DFT results

compound	case	theory	remark	height above the adsorbate-free surface's top heavy atom [Å]
bare Cu(111) surface	O atom (bonded to C; O-C 1.14 Å) of intact adsorbed Ni(CO)4, adsorption density 1.14 nm⁻²	r²SCAN+rVV10	-	5.0
hydroxylated monoclinic ZrO2(-111), with 4.5 bridging OH per nm²	Si atom (bonded to 2 H and 2 Cl, and to 2 O of the surface) of intact adsorbed SiH2Cl2, coverage 0.75 per nm²	r²SCAN+rVV10	at best metastable, as a reacted form is lower; a bond of the surface opens	0.8
hydroxylated m-HfO2(-111) slab with 2.3 singly coordinated and 2.3 bridge-bonded OH groups per nm² of surface	C atom (in C10H24N3W; bonded to N and 3 C; C-N 1.50 Å, C-C 1.53 to 1.54 Å) of the adsorbed product of the step O-H* + W(NtBu)2(NMe2)2 → O-W(NtBu)2(NMe2)* + HNMe2, adsorption density 0.76 nm⁻²	r²SCAN+rVV10	the product may have lower forms	1.8